HfO2 (amorphous, 6.7 surface OH per nm²), F atom (bonded to C, and to Hf of the surface) of intact adsorbed CH3F, at a coverage of 0.84/nm² by HSE06 ΔSCF on r²SCAN+rVV10 geometries (remark: not checked against measurements; one small patch, and a learned potential made the glass) -> EB(F 1s) − EB(F 1s, F bonded to C in CH3F gas) -0.57 eV